First-principles data

LDA on rescaled PBEsol geometries predicts that the (2 2 -1) surface plane of molybdenum disilicide (C11b structure, unreconstructed, vicinal to (110), third lowest-energy edge termination in PBEsol at midway chemical potentials, whose least coordinated atom is Mo with 5 neighbours, with 1 fewer Si atom per period than the crystal and its terraces would have) (remark: not checked against measurements) has a surface energy (chemical potentials midway between the pure elements' limits) of 2.83 J m-2.